{"compound": "Nb₂CoPd₃", "space_group": "C2", "method": "DFT-r2SCAN", "bulk modulus [GPa]": 209}
{"compound": "ZrPdNiSi₂", "space_group": "I4̄m2", "method": "DFT-PBEsol", "bulk modulus [GPa]": 180}
{"compound": "LiAgAsCl₆", "space_group": "C2", "method": "DFT-PBEsol", "bulk modulus [GPa]": 11}
{"compound": "NaRhBr₆", "space_group": "R3̄", "method": "DFT-PBEsol", "bulk modulus [GPa]": 21}
{"compound": "Ca₃AlN", "space_group": "Pm3̄m", "method": "DFT (LDA)", "bulk modulus [GPa]": 56}
{"compound": "Cd₃Hg₂S₄Te", "space_group": "R3m", "method": "Stillinger-Weber (force field)", "bulk modulus [GPa]": 59}
{"compound": "ZnHg2SSe2", "space_group": "Cmc21", "method": "PET-OMat-S (machine-learned potential)", "bulk modulus [GPa]": 49}
{"compound": "Sr₈RuRh₃", "space_group": "Pm3̄m", "method": "DFT-HSE06", "bulk modulus [GPa]": 33}
{"compound": "Hf₃CN₂", "space_group": "I4/mmm", "method": "DFT-PBEsol", "bulk modulus [GPa]": 279}
{"compound": "Al₂CO", "space_group": "P4̄m2", "method": "DFT-PBEsol", "bulk modulus [GPa]": 156}
{"compound": "Sc2GeS", "space_group": "P63/mmc", "method": "MACE-MPA-0 (machine-learned potential)", "bulk modulus [GPa]": 69}
{"compound": "Cu₇Ag", "space_group": "Fm3̄m", "method": "MACE-MPA-0 (machine-learned potential)", "bulk modulus [GPa]": 124}
{"compound": "K2CaCdSb2", "space_group": "P-4m2", "method": "DFT-PBEsol", "bulk modulus [GPa]": 23}
{"compound": "Ba2MgS2Cl2", "space_group": "I4/mmm", "method": "PET-OMat-S+D3(BJ) (machine-learned potential)", "bulk modulus [GPa]": 41}
{"compound": "CaAuZn₂Ge", "space_group": "I4mm", "method": "MACE-MPA-0 (machine-learned potential)", "bulk modulus [GPa]": 67}
{"compound": "W₂SiGe", "space_group": "Cmmm", "method": "PET-OMat-S (machine-learned potential)", "bulk modulus [GPa]": 197}